Task: estimate the MS-PBEl result for Y₇Pd₂Se₂(010) surface (space group Imm2) (slab thickness = 22.7 Å).
Answer: E_vac − EF 3.45 eV